r2SCAN meta-GGA gives the nearest metal to an H on metal at interstitial H (charge -1) in amorphous ternary oxide containing gallium and zinc in a mole ratio of 2 to 1 (remark: such values missed their lab check; a learned potential made the glass; some sites include a lasting rearrangement of the glass; most sites probably have a lower form) an absolute ⁷¹Ga C_Q (highest of 24 sites where that metal is Ga) of 36.1 MHz, a std. dev. (1σ) of abs(C_Q) for ⁷¹Ga over 24 sites where the atom is Ga of 8.4 MHz, a site-averaged size of the nuclear quadrupole coupling constant C_Q of ⁷¹Ga over 15 sites with 3 O and 1 H neighbors of 20.8 MHz and a site-averaged size of the nuclear quadrupole coupling constant C_Q of ⁷¹Ga over 8 sites with 4 O and 1 H neighbors of 22.3 MHz.

r2SCAN meta-GGA predicts that the metal atom (of those within 4 Å) whose 1s level changes most at an O vacancy (charge +2) in amorphous ternary oxide containing gallium and zinc in a mole ratio of 1 to 2 (remark: such values missed their lab check; a learned potential made the glass; some sites include a lasting rearrangement of the glass) has a ⁷¹Ga nuclear quadrupole coupling constant C_Q (mean absolute value, 6 sites with Ga in that position) of 41.4 MHz, a magnitude of the weakest ⁷¹Ga NMR quadrupolar coupling C_Q among 6 such Ga sites of 13.4 MHz, an absolute ⁷¹Ga C_Q (highest of 6 sites where that metal is Ga) of 66.9 MHz, a std. dev. (1σ) of abs(C_Q) for ⁷¹Ga over 6 sites where the atom is Ga of 26.3 MHz, an average absolute C_Q of ⁷¹Ga, 3 sites with 3 O neighbours of 65.1 MHz and an average absolute C_Q of ⁷¹Ga, 3 sites with 4 O neighbours of 17.7 MHz.

r2SCAN meta-GGA gives a metal with a share of the trapped electrons at interstitial H (charge -1; with two electrons trapped on metals) in amorphous Ga-Zn oxide (Ga:Zn = 1:1) (remark: such values missed their lab check; a learned potential made the glass; some sites may ionize in a larger cell; most sites include a lasting rearrangement of the glass) a ⁷¹Ga nuclear quadrupole coupling constant C_Q (mean absolute value, 38 sites with Ga in that position) of 26.1 MHz, a magnitude of the weakest ⁷¹Ga NMR quadrupolar coupling C_Q among 38 such Ga sites of 10.1 MHz, an absolute ⁷¹Ga C_Q (highest of 38 sites where that metal is Ga) of 42.1 MHz and a std. dev. (1σ) of abs(C_Q) for ⁷¹Ga over 38 sites where the atom is Ga of 7.0 MHz.